Calculated properties

DFT (r2SCAN) gives monoclinic C3SiV6 [P21/m] a bulk modulus K of 244 GPa.
DFT (r2SCAN) gives tetragonal Cs3I7Tl2 [I4/mmm] a bulk modulus K of 13 GPa.
DFT (PBEsol) predicts that orthorhombic RuSb [Pnma] has a bulk modulus K of 165 GPa.
DFT (r2SCAN) gives orthorhombic Hf48Mg15N16Zn [Fmm2] a bulk modulus K of 125 GPa.
r²SCAN+rVV10 gives trigonal GeIn2Se2 [P-3m1] a bulk modulus K of 32 GPa.
r²SCAN+rVV10 gives monoclinic Ag2GeMgSe4 [Pc] a bulk modulus K of 52 GPa.
DFT (r2SCAN) gives β-AuTi3 [Pm-3n] a bulk modulus K of 145 GPa.
r²SCAN+rVV10 gives hexagonal Bi5HfLa3 [P63/mcm] a bulk modulus K of 61 GPa.
DFT (PBEsol) predicts that PrPa15N16 [Im-3m] has a bulk modulus K of 235 GPa.
DFT (r2SCAN) gives rhombohedral C3NTi8 [R-3m] a bulk modulus K of 149 GPa.
DFT (r2SCAN) gives orthorhombic Hf2Sb3Te [Pnnm] a bulk modulus K of 81 GPa.
DFT (r2SCAN) predicts that Gd5Ni2Bi [I4/mcm] has a bulk modulus K of 53 GPa.